Computed values

| crystal | symmetry | case | functional | result |
|---|---|---|---|---|
| PtRhO4 | No. 156 | N on the O site (N_{O}) (site 2 of 4), 1 out of 16 | PBE+D3(BJ) | unit-cell edge length a 3.109 Å; cell length c 8.530 Å; mean dopant-site bond length (CN = 3) 1.968 Å; ΔV_atom/V_atom 0.049 % |
| VZrP (100) surface | No. 62 | film 9.8 angstroms in thickness | DFT-PBEsol | specific surface energy 2.60 J/m2 |
| ilmenite-type manganese metastannate | - | - | HSE03 | calculated maximum bandgap in the neighbourhood of the Fermi energy 2.158 eV; calculated energy gap between occupied and unoccupied states 2.158 eV; largest local spin magnetic moment μ_spin 4.203 μB |
| ordered Ga0.5Al0.5ScO3 | No. 146 | - | DFT (LDA) | CBM effective mass 0.61 m_e |